Calculated properties

Within PBEsol, the Nb2SC MAX phase(11-20) surface (4.9 Å slab) is found to have a mean distance to the nearest neighbour of 2.222 Å, a distance between the film's outermost nuclei of 3.796 Å and a shortest distance between two atoms of 2.111 Å.

Within LDA, the ordered Ta0.5Nb0.5N(11-20) surface [P-6m2] (7.3 Å slab) is found to have a work function of 4.49 eV.

Within PBEsol, the Ti2InC MAX phase(11-20) surface (4.7 Å slab) is found to have a mean distance to the nearest neighbour of 2.247 Å, a distance between the film's outermost nuclei of 3.179 Å and a shortest distance between two atoms of 1.999 Å.

A two-dimensional crystal of SnGeSeTe [Pm] (2 monolayers) was studied in rev-vdW-DF2, where its mean distance to the nearest neighbour equals 2.738 Å, its height between the outermost atoms equals 20.29 Å and its mean spacing of the layers equals 11.54 Å.

Ba5CdO6 [Pmmm] was studied in SevenNet-l3i5 (machine-learned potential), where its volume equals 20.6 Å³/atom.

Within PBEsol, the (010) surface of Cd3SSe2 [Imm2] (19.1 Å film) is found to have an electron affinity of 4.73 eV.

Within PBEsol, a two-dimensional crystal of AgBiCl4 is found to have an electron affinity of 4.61 eV.

Rh3CuPd2 [P-62m] was studied in revPBE, where its net moment equals 0.29 μB/atom.